{"compound": "MnFePt2Ni4", "space_group": "Pmm2", "system": "-1.6% biaxial strain in the (001) plane", "method": "DFT-PBEsol", "lattice constant a [Å]": 3.565, "lattice constant b [Å]": 3.608, "lattice constant c [Å]": 7.406, "density [g/cm³]": 12.82, "mean distance to the nearest neighbour [Å]": 2.513, "shortest distance from Ni to its first shell of neighbours [Å]": 2.487}